tetragonal perovskite barium titanium oxide, -3% uniaxial strain along [001]; GW (G0W0@LDA); calculated Eg 3.31 eV [experimental value: BaTiO3 (P4mm): band gap 3.3 eV (n-type)]
Sr2ZnN2 (I4/mmm), -1% biaxial strain in the (100) plane; HSE06@PBE; calculated Eg 1.77 eV